Simulation summary

1. KScSe₂ (space group #166): RPA@r²SCAN ΔHf -1.86 eV per atom
2. Sr3Sc2Li2O5Se2 (space group I4/mmm): GGA-PBEsol ΔHf -2.70 eV per atom
3. Fr₄ZnSb₂ (space group #166): HSE ΔHf -0.45 eV per atom
4. ordered In₂S₁.₅Se₀.₅Te (space group #160): vdW-DF3-opt2 (remark: doubtful: it includes the strain energy of another functional's geometry) ΔHf -0.45 eV per atom
5. CsTlInNbTe₄ (space group #23): LAK (remark: doubtful: it includes the strain energy of another functional's geometry) ΔHf -0.61 eV per atom
6. ordered Sn₀.₄Si₀.₁Ge₀.₅ (space group #160): optB88-vdW (remark: doubtful: it includes the strain energy of another functional's geometry) ΔHf 0.07 eV per atom
7. Ca3BSbO3 (space group P63/mmc): GGA-PBEsol ΔHf -2.42 eV per atom
8. TiVAs (space group #129): DFT-LDA ΔHf -0.47 eV per atom
9. SnGeAs2 (space group Cm): r²SCAN+rVV10 (remark: doubtful: it includes the strain energy of another functional's geometry) ΔHf -0.05 eV per atom
10. FeCo2Ga4 (space group I4/mmm): BEEF-vdW ΔHf -0.17 eV per atom
11. MnCo₂Ni₂ (space group #12): MACE-MPA-0 (machine-learned potential) ΔHf 0.00 eV per atom
12. Cu2Hg2Sc2TeS5 (space group P1): GGA-PBEsol ΔHf -0.77 eV per atom
13. Ba₂NiZn (space group #160): GGA-PBEsol ΔHf -0.12 eV per atom
14. LiHfRhPb (space group #216): vdW-DF3-opt1 ΔHf -0.50 eV per atom
15. Sr₂CaZn (space group #99): SevenNet-0 (machine-learned potential) ΔHf -0.11 eV per atom
16. Zn5S4Te (space group R3m): DFT-LDA (remark: doubtful: it includes the strain energy of another functional's geometry) ΔHf -0.73 eV per atom
17. Ag₂PbCdCl₆ (space group #146): SOGGA (remark: doubtful: it includes the strain energy of another functional's geometry) ΔHf -0.80 eV per atom
18. LiAg₂NbSe₂S₂ (space group #3): LAK ΔHf -0.81 eV per atom
19. Zn5S4Se (space group Imm2): DFT-LDA (remark: doubtful: it includes the strain energy of another functional's geometry) ΔHf -0.84 eV per atom
20. NiAs-type TiS: RPA@r²SCAN (remark: doubtful: it includes the strain energy of another functional's geometry) ΔHf -1.61 eV per atom; vs lab value: formation enthalpy -269 kJ/mol, or -1.39 eV/atom (hexagonal, 298 K)
21. Cu₂Ag (space group #227): GGA-PBEsol ΔHf 0.07 eV per atom
22. Cu₂HgSnSe₂Te₂ (space group #5): r²SCAN ΔHf -0.25 eV per atom
23. BaSrYAsO₆ (space group #216): MS-B86bl ΔHf -2.51 eV per atom
24. Cd₅Hg₂S₆Se (space group #44): r²SCAN-L (remark: doubtful: it includes the strain energy of another functional's geometry) ΔHf -0.60 eV per atom
25. La₂CP₃ (space group #44): optB88-vdW (remark: doubtful: it includes the strain energy of another functional's geometry) ΔHf -0.67 eV per atom
26. ordered Mg₀.₇₅Zn₀.₂₅Te (space group #25): WC ΔHf -0.68 eV per atom
27. MgLa₂HfO₆ (space group #146): RPA@r²SCAN (remark: doubtful: it includes the strain energy of another functional's geometry) ΔHf -3.60 eV per atom
28. Rb3PSe4 (space group I-43m): r²SCAN ΔHf -1.01 eV per atom
29. Hf4Ga3Si5 (space group Cm): WC (remark: doubtful: it includes the strain energy of another functional's geometry) ΔHf -0.55 eV per atom
30. BaSr3Al8 (space group P3m1): DFT-LDA (remark: doubtful: it includes the strain energy of another functional's geometry) ΔHf -0.27 eV per atom
31. Mg2ZnO3 (space group Immm): MACE-MPA-0 (machine-learned potential) ΔHf -2.00 eV per atom
32. RbCdAsF₆ (space group #149): SevenNet-0 (machine-learned potential) ΔHf -2.24 eV per atom